Computed values

4H-SiC (P63mc), vacancy of Si next to interstitial F, 4H polytype, charge -2, spin 1/2, on the quasi-cubic site of Si, about Cs symmetry, nucleus: Si with 4 C at 1.86 to 1.89 Å, 4.55 Å from the atom with the most spin, mean of 2 alike / PBEsol on HSE06 geometries (remark: rough, as it's sensitive to the k-mesh; the isotropic part lacks core polarization) / ²⁹Si isotropic hf coupling (A_xx + A_yy + A_zz)/3: -1.28 MHz / anisotropic ²⁹Si hyperfine constant b (A∥ = a + 2b): -1.68 MHz
diamond cubic elemental silicon (No. 227), interstitial Nb, charge 0, spin 1/2, about C3v symmetry, nucleus: Si with 4 Si at 2.31 to 2.40 Å and 1 Nb at 2.52 Å, 2.52 Å from the atom with the most spin / r²SCAN on HSE06 geometries (remark: sensitive to the k-mesh; rough, as it's sensitive to the k-mesh; the isotropic part lacks core polarization) / ²⁹Si isotropic hf coupling (A_xx + A_yy + A_zz)/3: 27.6 MHz / anisotropic ²⁹Si hyperfine constant b (A∥ = a + 2b): -2.09 MHz